First-principles data

Calculations on tetragonal NaAlSi [P4/nmm, No. 129] with PBEsol yield a DOS within ~0.2 eV of EF of 0.159 states/eV per atom.